| crystal | space group | case | functional | remark | result | lab value |
|---|---|---|---|---|---|---|
| BeRb₄AsP | No. 160 | - | PET-OMAD-S (machine-learned potential) | - | elastic constant C44 4.14 GPa; Poisson's ratio (Hill average) 0.311; longitudinal speed of sound in a polycrystal 2.868 km/s; transverse speed of sound in a polycrystal 1.502 km/s; elastic Debye temperature 151.2 K | - |
| CuCd2GaTe4 | I-42m | - | PET-MAD-S 1.6 (machine-learned potential) | - | elastic constant C44 24.29 GPa; Poisson's ratio (Hill average) 0.322; longitudinal speed of sound in a polycrystal 3.418 km/s; transverse speed of sound in a polycrystal 1.752 km/s; elastic Debye temperature 185.8 K | - |
| manganese(II) sulfide | No. 225 | - | r²SCAN | not the ground state | elastic constant C44 46.13 GPa; largest spin moment on one atom 4.458 μB; Poisson's ratio (Hill average) 0.260; longitudinal speed of sound in a polycrystal 5.805 km/s; transverse speed of sound in a polycrystal 3.307 km/s; elastic Debye temperature 419.2 K | C44 = 52 GPa (NaCl structure), ordered moment = 5 μB (α, for Mn, low temperature, neutron diffraction), Debye temperature = 299 K (NaCl type, 298 K, diffraction, X-ray Debye-Waller factors) |
| Ga₆FeGe₂ | No. 189 | at the lattice parameters of FeAl₆Ge₂ | MACE-MPA-0 (machine-learned potential) | - | elastic constant C44 17.85 GPa; Poisson's ratio (Hill average) 0.449; longitudinal speed of sound in a polycrystal 3.997 km/s; transverse speed of sound in a polycrystal 1.216 km/s; elastic Debye temperature 164.1 K | - |
| ordered Hg₀.₁₂₅Mg₀.₈₇₅S₀.₇₅Se₀.₂₅ | No. 156 | - | PET-OMat-S (machine-learned potential) | - | elastic constant C44 15.10 GPa; Poisson's ratio (Hill average) 0.348; longitudinal speed of sound in a polycrystal 4.924 km/s; transverse speed of sound in a polycrystal 2.379 km/s; elastic Debye temperature 274.1 K | - |
| SnTaBa₂O₆ | No. 123 | - | MACE-MPA-0 (machine-learned potential) | - | elastic constant C44 66.93 GPa; Poisson's ratio (Hill average) 0.210; longitudinal speed of sound in a polycrystal 5.131 km/s; transverse speed of sound in a polycrystal 3.109 km/s; elastic Debye temperature 414.4 K | - |
| Zr₄GeCdC₂ | No. 187 | - | PET-MAD-S 1.6 (machine-learned potential) | - | elastic constant C44 38.03 GPa; Poisson's ratio (Hill average) 0.282; longitudinal speed of sound in a polycrystal 5.393 km/s; transverse speed of sound in a polycrystal 2.974 km/s; elastic Debye temperature 380.3 K | - |
| magnesium scandium sulfide | No. 166 | - | PET-OMat-S+D3(BJ) (machine-learned potential) | - | elastic constant C44 3.80 GPa; Poisson's ratio (Hill average) 0.425 | - |